* MnO₉Sr₃Ti₂ (P3̄m1): r2SCAN+U formation energy -3.2 eV/atom